Simulation summary

Cs3MnBr5 (I4/mcm) | DFT (PBEsol) | maximum local spin moment 4.180 μ_B
PbGeBr4 (C2/m, #12) | DFT (PBE) (remark: doubtful) | effective mass of electrons 0.38 m_0
RuNiAl2 (P4/mmm, #123), under biaxial strain of +1% in the (001) plane | DFT (PBE) | density of states within about 0.2 eV of the Fermi energy 0.357 states/eV per atom | average vF 5.207 10⁵ m/s | ΔE vs. the undeformed cell 2.253 meV/atom | avg. in-plane stress (+ = tension) 3.119 GPa
MnPS3 (C2/m, #12), uniaxial [010] strain of +0.75% | rev-vdW-DF2 | effective mass of electrons 1.83 m_0
EuCo2Al9 (P6/mmm, #191) | DFT (PBEsol) (remark: doubtful) | density of states within about 0.4 eV of the Fermi energy 0.459 states/eV per atom | spin polarization P close to the Fermi level 52.44 %
CoGe2 (Cmce, #64), uniaxial [010] strain of -1% | PET-MAD-S 1.6 (machine-learned potential) | V/N 14 Å3/atom
B1 GaN | DFT (PBEsol) (remark: doubtful: it includes the strain energy of another functional's geometry) | E − EWZ 429.9 meV/atom
Mg4SnSiO8 (P3m1, #156) | r2SCAN meta-GGA | hole effective mass (harmonic mean over directions) 3.628 m_0